{"formula": "AlN", "case": "Mg_Al–S_N, charge +1, spin 1/2, about Cs symmetry, nucleus: Mg with 4 N at 1.97 to 2.41 Å and 1 S at 2.35 Å, part of the defect, 2.12 Å from the atom with the most spin", "xc": "hybrid DFT (HSE06)", "remark": "the isotropic part lacks core polarization", "²⁵Mg HFC principal component A_ii (smallest in magnitude) [MHz]": -1.86, "principal value of A(²⁵Mg) with the second-largest magnitude [MHz]": 4.30, "²⁵Mg HFC principal component A_ii (largest in magnitude) [MHz]": 4.31}
{"formula": "MgO", "case": "vanadium atom occupying a Mg lattice site, charge +2, spin 1/2, about D4h symmetry, nucleus: Mg with 6 O at 2.06 to 2.13 Å, 3.01 Å from the atom with the most spin, mean of 4 alike", "xc": "hybrid DFT (HSE06)", "remark": "the isotropic part lacks core polarization", "²⁵Mg HFC principal component A_ii (smallest in magnitude) [MHz]": -1.21, "principal value of A(²⁵Mg) with the second-largest magnitude [MHz]": -1.22, "²⁵Mg HFC principal component A_ii (largest in magnitude) [MHz]": -1.87}
{"formula": "α-quartz GeO2", "sg": "P3_121", "case": "point defect Mg_Ge, charge +2, spin 2, about C1 symmetry, nucleus: Mg with 5 O at 2.00 to 2.24 Å, part of the defect, 3.42 Å from the atom with the most spin", "xc": "hybrid DFT (HSE06)", "remark": "a lower, rearranged state exists; the ground state is unsure; the isotropic part lacks core polarization", "²⁵Mg HFC principal component A_ii (smallest in magnitude) [MHz]": 2.17, "principal value of A(²⁵Mg) with the second-largest magnitude [MHz]": 2.25, "²⁵Mg HFC principal component A_ii (largest in magnitude) [MHz]": 2.35}